Computed values

| Formula | Symmetry | System | Method | Remark | Result |
|---|---|---|---|---|---|
| the reaction SiCl4* → SiCl3* + Cl* on Si-terminated PtSi(011) (axes b < a < c) precovered with 17.7 Pt per nm² | - | 1.58 nm² cell | rev-vdW-DF2 | this method missed its lab check on clean surfaces' barriers; the saddle is mainly another motion than the bond's breaking; it binds differently on the clean surface | energy of the transition state less that on the clean surface, both relative to the gas -0.55 eV |
| dissociation of adsorbed Al(C2H5)3 into adsorbed Al(C2H5)2 and C2H5 on I-precovered, Al-terminated θ-CuAl2(001) (6.2 I/nm²) | - | simulation cell of 1.46 nm² in the surface plane | rev-vdW-DF2 | this method missed its lab check on clean surfaces' barriers; it binds differently on the clean surface | energy of the transition state less that on the clean surface, both relative to the gas 1.62 eV |
| hydroxylated α-Al2O3(0001), with 15.3 bridging OH per nm² | - | band of the O-H stretch of hydrogen-bonded OH bonded to two Al (one mode per cell) at the reacting site after the step O-H* + SiH3(NSi2H6) → O-SiH3* + disilazane, 1.4 nm² cell | r²SCAN+rVV10 | such values missed their lab check in r2SCAN+rVV10; the product may have lower forms | harmonic wavenumber 3776 cm-1; harmonic wavenumber with D in place of H 2749 cm-1 |
| 180° domain wall on the (010) plane of Pca2_1 Hf0.125Zr0.875O2 | - | phase flip of the tetragonal pattern, polar layers coincident across the wall, Pbca-like local stacking, a single random decoration of 168 lattice sites | PBEsol on r²SCAN+rVV10 geometries | not checked against measurements | wall energy -17 mJ/m² |
| 4H-polytype SiC, (000-1) surface with bilayer steps, remaining dangling bonds terminated by H | - | reaction H(g) + CH3* → CH4(g) (abstraction by a radical) at a surface Si atom at a step's edge, neighbouring Si site occupied by H, cell area 2.62 nm² | transition-state theory on HSE06-D3(BJ)//r²SCAN+rVV10 | r2SCAN+rVV10 missed its lab check on barriers | log10 of the rate of crossing the barrier in s⁻¹ (from the gas at 1 Torr, per free site, 1100 °C) 2.3; log10 of the rate of crossing the barrier in s⁻¹ (from the gas at 1 Torr, per free site, 1350 °C) 2.8; log10 of the rate of crossing the barrier in s⁻¹ (from the gas at 1 Torr, per free site, 1600 °C) 3.2 |
| cubic yttrium sesquioxide | No. 206 | Mn substituting for Y, charge +1, spin 3/2, on the Y site with 6 O at a mean 2.28 Å, about S6 symmetry, nucleus: O with 1 Mn at 2.00 Å and 3 Y at 2.34 to 2.36 Å, 2.0 Å from the atom with the most spin, mean of 6 alike | r²SCAN on HSE06 geometries | - | quadrupole coupling eQVzz/h of ¹⁷O -4.69 MHz; net spin on the atom (in its Voronoi cell) -0.006 electrons |
| reaction Ru(Me-amd)2(CO)2* → Ru(Me-amd)2(CO)* + CO* on Ru(0001) precovered with 5.7 CO per nm² | - | 1.59 nm² cell, Me-amd: N,N'-dimethylacetamidinate | RPBE//rev-vdW-DF2 | the reactant is unbound in this method, so this means little | activation barrier from the adsorbed reactant 0.37 eV |
| 3-atom Pd cluster on the bare TiC(100) surface | - | most stable configuration found, no reaction with the surface | RPBE | the same calculation in r2SCAN+rVV10 missed its lab check | binding energy per atom against isolated adatoms (positive if bound) 0.22 eV; energy to detach one atom as an isolated adatom 0.36 eV; binding energy per atom against free atoms (positive if bound) 2.77 eV |